- diamond cubic Si (space group Fd-3m), Ag on Si's site, charge -1, spin 1, about C3v symmetry, nucleus: Si with 3 Si at 2.32 Å and 1 Ag at 2.41 Å, 2.41 Å from the atom with the most spin: r²SCAN on HSE06 geometries (remark: the ground state is unsure; rough, as it's sensitive to the k-mesh; the isotropic part lacks core polarization) isotropic hyperfine interaction with the ²⁹Si nucleus 11.9 MHz, A$_{dip}$(²⁹Si) (A∥ = A$_{iso}$ + 2A_dip) 0.42 MHz